Computed values

compound & space group & system & method & remark & result \\
\hline
InNbO4 (indium orthoniobate) & F-43m & - & DFT (PBEsol) & - & mean electronic dielectric constant ε∞ 2.395; orientationally averaged refractive index in the long-wavelength limit 1.547; signed birefringence (nε − nω) 0.000; minimum optical phonon frequency ω_min at the Γ point (imaginary modes negative) 21.81 1/cm \\
CsNbO3 (cesium metaniobate) & R3m & - & WC & - & minimum optical phonon frequency ω_min at the Γ point (imaginary modes negative) 153.4 1/cm \\
ordered W0.625Mo0.375 & P-4m2 & - & PET-MAD-S 1.6 (machine-learned potential) & - & mean atomic volume 16.1 Å³/atom \\
Cu3AuAg & C2/c & - & PET-OMat-S (machine-learned potential) & - & bulk modulus 126 GPa \\
Al4PN3 & Pm-3m & - & PET-OMat-S (machine-learned potential) & - & mean atomic volume 10.6 Å³/atom \\
GaAl2B2P5 & R3m & - & TPSS & - & electron effective mass m* 0.40 mₑ \\
Zr2Ru & P-3m1 & - & HSE12 & without LO-TO splitting & highest phonon wavenumber at q = 0 (without LO–TO splitting) 225 1/cm \\
Hg3Be3Se4Te2 & P3m1 & - & DFT (r2SCAN) & - & enthalpy of formation -0.37 eV per atom \\
Cu4ZrS4 & I-42m & -0.8% biaxial strain in the (110) plane & r²SCAN+D3(BJ) & - & mean atomic volume 17.8 Å³/atom \\
TiIrZnAl & F-43m & -2% uniaxial strain along [111] & PET-OMat-S (machine-learned potential) & - & mean atomic volume 14.5 Å³/atom \\
MgSc2Zr & P4/mmm & - & DFT (r2SCAN) & - & electronic density of states near the Fermi level (within about 0.2 eV) 1.012 states/eV per atom; average Fermi velocity 2.462 10⁵ m/s; isotropically averaged Drude plasma energy 2.969 eV; basal-plane Drude plasma energy ħω_p 3.419 eV; Drude plasma frequency for light polarized along c 1.750 eV; orientationally averaged ρλ figure of merit 19.00 10⁻¹⁶ Ω m² \\
ordered In0.25Ga0.75P0.75As0.25 & R3m & -0.5% biaxial strain in the (0001) plane & DFT (PBEsol) & - & E_strained − E_unstrained 0.562 meV per atom; ⟨σ∥⟩ (tension positive) -0.825 GPa \\